Simulation summary

| formula | space group | case | functional | remark | result |
|---|---|---|---|---|---|
| PtSb2 (platinum diantimonide) | P-3m1, no. 164 | - | PBE+D3(BJ)-ATM+SOC | - | density of states within about 0.2 eV of the Fermi level 0.593 states/eV per atom; mean Fermi velocity 8.020 10⁵ m/s |
| tetragonal tungsten disilicide(101) | I4/mmm, no. 139 | t_film = 9.0 Å | DFT (LDA) | - | density of states within about 0.2 eV of the Fermi level 0.456 states/eV per atom |
| CsCl-type LiAg | Pm-3m | (110) surface, 4.4 Å film | PW91 | - | density of states within about 0.2 eV of the Fermi level 0.308 states/eV per atom |
| ScNbGa2(110) | P4/mmm, no. 123 | t_film = 4.1 Å | DFT-PBEsol | - | density of states within about 0.2 eV of the Fermi level 0.839 states/eV per atom |
| NaFeAs (sodium iron arsenide) | P4/nmm, no. 129 | (100) surface plane, t_film = 5.9 Å | DFT (r2SCAN) | doubtful | density of states within about 0.2 eV of the Fermi level 1.163 states/eV per atom |
| MnFe2Co(010) | Imm2, no. 44 | t_film = 4.0 Å | DFT (r2SCAN) | doubtful | density of states within about 0.2 eV of the Fermi level 0.894 states/eV per atom; spin polarisation near the Fermi level -70.75 % |
| TiVO4 | Cmmm | (010) surface, 6.5 Å film | RPBE | - | density of states within about 0.2 eV of the Fermi level 0.171 states/eV per atom; spin polarisation near the Fermi level 99.39 %; largest spin moment on one atom 0.974 μB |
| Fe3NiP2(100) | Pmn21, no. 31 | t_film = 3.5 Å | DFT-PBEsol | - | density of states within about 0.2 eV of the Fermi level 0.888 states/eV per atom; spin polarisation near the Fermi level -58.27 %; largest spin moment on one atom 2.148 μB |
| NbW2Mo | Cmm2, no. 35 | - | revPBE | - | density of states within about 0.2 eV of the Fermi level 0.418 states/eV per atom; mean Fermi velocity 7.274 10⁵ m/s |
| Nb2MoN3(100) | Cmcm, no. 63 | t_film = 13.1 Å | r²SCAN+D3(BJ)-ATM | - | density of states within about 0.2 eV of the Fermi level 0.429 states/eV per atom |
| Zr6CN5(100) | C2/m, no. 12 | t_film = 4.9 Å | DFT-PBE | doubtful: the k-mesh, or the interpolation on it, may be too coarse | density of states within about 0.2 eV of the Fermi level 0.496 states/eV per atom |
| L11 PtCu | R-3m | (11-20) surface, 4.1 Å film | DFT-PBE | - | density of states within about 0.2 eV of the Fermi level 1.298 states/eV per atom |
| VNi2 | - | (001) film, about 8 Å thick, with Ag for the outermost Ni | LDA (VWN)+SOC | - | density of states within about 0.2 eV of the Fermi level 0.859 states/eV per atom |
| CrAsSe4 | P2/m, no. 10 | isolated sheet, 1 ML | DFT (LDA) | - | density of states within about 0.2 eV of the Fermi level 0.511 states/eV per atom; spin polarisation near the Fermi level 30.09 %; largest spin moment on one atom 2.249 μB |
| VS2 (vanadium disulfide) | P-3m1, no. 164 | isolated sheet, number of layers: 2 | DFT (r2SCAN) | - | density of states within about 0.2 eV of the Fermi level 0.680 states/eV per atom |
| TiWSi4(010) | Amm2, no. 38 | t_film = 10.0 Å | RPBE | - | density of states within about 0.2 eV of the Fermi level 0.565 states/eV per atom |
| ThGe2 (thorium digermanide) | Cmcm, no. 63 | (001) surface plane, t_film = 7.9 Å | DFT (r2SCAN) | - | density of states within about 0.2 eV of the Fermi level 0.402 states/eV per atom |
| NbW2Si6 | C2/m, no. 12 | - | LDA (VWN) | - | density of states within about 0.2 eV of the Fermi level 0.280 states/eV per atom |
| Cu2Al3 | - | thin film exposing the (0001) face, t ≈ 10 Å, outermost Al atoms replaced with Ir | DFT-PBEsol | - | density of states within about 0.2 eV of the Fermi level 0.585 states/eV per atom |
| NiAs-type RhBi(10-10) | - | t_film = 10.9 Å | DFT-PBE | - | density of states within about 0.2 eV of the Fermi level 0.507 states/eV per atom |
| Ru3Ag | P4/mmm | (110) surface, 7.6 Å film | DFT-PBE | doubtful | density of states within about 0.2 eV of the Fermi level 1.059 states/eV per atom |
| HfZrTiSe6 | R3, no. 146 | - | rev-vdW-DF2 | doubtful | density of states within about 0.2 eV of the Fermi level 0.109 states/eV per atom |
| Hf2Pd(110) | I4/mmm, no. 139 | t_film = 11.5 Å | DFT-PBEsol | doubtful | density of states within about 0.2 eV of the Fermi level 0.791 states/eV per atom |
| hcp cadmium metal(10-11) | P63/mmc, no. 194 | t_film = 11.9 Å | DFT-PBE | doubtful: the cells may differ in a second way, such as a distortion that only some of them made, so their differences needn't come from the stated change | density of states within about 0.2 eV of the Fermi level 0.364 states/eV per atom |
| theta-tantalum mononitride(11-20) | P-6m2, no. 187 | t_film = 8.8 Å | optB86b-vdW | - | density of states within about 0.2 eV of the Fermi level 0.510 states/eV per atom |
| RuNi | - | thin film exposing the (101) face, t_film ≈ 8 Å, surface ∥ parent {111}_cubic | PBE+SOC | - | density of states within about 0.2 eV of the Fermi level 1.534 states/eV per atom |
| CoNiB2 | Amm2 | (010) surface, 7.3 Å film | DFT-PBE | - | density of states within about 0.2 eV of the Fermi level 0.606 states/eV per atom |
| NbMoS4 | Cm | sheet, 2 layers | optB88-vdW | - | density of states within about 0.2 eV of the Fermi level 0.476 states/eV per atom |
| L21 Ru2FeSn(110) | - | t_film = 8.7 Å | DFT (r2SCAN) | - | density of states within about 0.2 eV of the Fermi level 0.657 states/eV per atom; spin polarisation near the Fermi level 16.39 %; largest spin moment on one atom 3.265 μB |
| D019 Mg3Sn(0001) | - | t_film = 5.2 Å | DFT-PBEsol | doubtful | density of states within about 0.2 eV of the Fermi level 0.556 states/eV per atom |
| CoAg | P-6m2, no. 187 | - | RPBE | - | density of states within about 0.2 eV of the Fermi level 0.918 states/eV per atom; mean Fermi velocity 3.620 10⁵ m/s; spin polarisation near the Fermi level -68.38 %; largest spin moment on one atom 1.848 μB; shear modulus (Hill average) 41.59 GPa; Young's modulus (Hill average) 111.0 GPa |
| SnCuO2 | P4mm, no. 99 | - | PBE+D3(BJ) | - | density of states within about 0.2 eV of the Fermi level 0.473 states/eV per atom |